Simulation summary

formula	case	functional	remark	stable charge state q for any E_F in the a-La2O3 gap [e]
La on Si's site near the interface of amorphous La2O3 on amorphous SiO2	3.0 Å into the amorphous SiO2 from interface 1, at a site bonded to 4 O	hybrid DFT (HSE06)	one site in one model; shallow levels aren't counted; includes a wider rearrangement of the stack	-1